Computed values

crystal  symmetry  system  theory  remark  result
BN  P-6m2, #187  sheet, 3-layer slab  GLLB-SC  -  mean electron mass 0.55 m_e
BiAlS$_{3}$  P3m1, #156  sheet, 1L nanosheet  HSEsol  doubtful  electron affinity 3.40 eV
SnZnSe$_{2}$  R3m, #160  -  DFT-LDA  doubtful  mean electron mass 0.32 m_e
Cs3Sr2PbCl9  P-3m1  -  GGA-PBEsol  doubtful: the cell and its end members may not have kept one structure  energy of mixing from CsPbCl3 and CsSrCl3 in the Pm-3m structure 5.375 meV/atom